First-principles data

CdNaCsTe<sub>2</sub> in Cccm
functional: HSEsol
calculated energy gap: 2.41 eV

Sm2ZrN2S2 in R-3m
functional: r²SCAN+rVV10
ρ: 6.11 g/cm^3
energy relative to competing phases: 516 meV atom⁻¹

Al<sub>9</sub>Co<sub>2</sub>La in P6/mmm
functional: r2SCAN
magnetization M: 0.00 μB/atom

sodium arsenide in P6<sub>3</sub>/mmc
functional: r²SCAN+rVV10
magnetization M: 0.00 μB/atom

copper(I) iodide in P3m1
functional: r²SCAN+D3
magnetization M: 0.00 μB/atom

NbCsCl<sub>3</sub> in Fd-3m
functional: r²SCAN+rVV10
ρ: 3.52 g/cm^3
energy relative to competing phases: 293 meV atom⁻¹
E<sub>coh</sub>: 3.89 eV per atom
total density of states (TDOS) at E<sub>F</sub>: 0.05 per eV per atom

VTiNaF<sub>6</sub> in P1
functional: r²SCAN+U
formation energy from the elements: -3.29 eV per atom

M'-dysprosium tantalate
functional: r2SCAN
ρ: 9.24 g/cm^3
energy relative to competing phases: -71 meV atom⁻¹